Compound  System  Functional  Remark  Transition level above valence band of amorphous In2O3 (0/-1) [eV]
interstitial O near the a-HfO2/a-In2O3 interface  1.7 Å into the amorphous HfO2 from interface 2, bonded to 2 In + 1 O at charge +2, bonded to 2 Hf + 1 In at charge -2  HISS  one site in one model; a metastable level in HSE06; the defect moves or rebonds away from this site; not converged with the cell's size; the same calculation in HSE06 missed its lab check  2.42